SevenNet-0 (machine-learned potential) run on BaHfO2 (space group R3m) finished: K0 = 79 GPa
TPSS run on GeSSe (space group C2) (remark: doubtful: it includes the strain energy of another functional's geometry) finished: E_f = -0.16 eV atom⁻¹
PBE run on HfTaFe4 (space group P63mc), +0.75% biaxial strain in the (0001) plane finished: near-Fermi-level density of states (DOS, window half-width ≈ 0.4 eV) = 1.098 states/eV per atom, spin polarization near the Fermi level = -10.53 %, largest on-site spin moment = 1.698 μB, elastic strain energy = 1.124 meV atom⁻¹, mean biaxial stress (tension positive) = 2.113 GPa
PBE+D2 run on hexagonal FeTe (space group P63/mmc) finished: net magnetic moment μ = 0.97 μB/atom
PBEsol run on GaAlPBi (space group Pmm2) (remark: without LO-TO splitting) finished: highest optical phonon frequency at Γ = 381 cm^-1
PBEsol run on Ga3AlN4 (space group Pm), -2% biaxial strain in the (001) plane finished: elastic strain energy = 11.32 meV atom⁻¹, mean biaxial stress (tension positive) = -8.186 GPa
PET-OMAD-S (machine-learned potential) run on GaAl2NSb2 (space group Imm2) finished: shear modulus (VRH average) = 36.27 GPa, aggregate Young's modulus Y (VRH) = 92.67 GPa, Poisson's ratio (Hill) = 0.277, longitudinal wave velocity of the polycrystalline aggregate = 4.883 km s⁻¹, transverse elastic wave velocity in the polycrystal = 2.710 km s⁻¹, θD^el = 323.9 K
SevenNet-0 (machine-learned potential) run on BaCaMgTeO6 (space group F-43m) (remark: without LO-TO splitting) finished: highest optical phonon frequency at Γ = 745 cm^-1
optB88-vdW run on W2Mo2SeTe7 (space group P3m1), -2% biaxial strain in the (0001) plane finished: volume per atom = 25.7 Å3/atom
PBE run on TaNb2VO10 (space group Pm) (remark: doubtful) finished: conduction-band effective mass = 1.36 m_e
PBEsol run on Sr2BiTaO6 (space group I4/m) finished: conduction-band effective mass = 0.55 m_e
MEAM (force field) run on LiMg (space group P-6m2) finished: volume per atom = 21.0 Å3/atom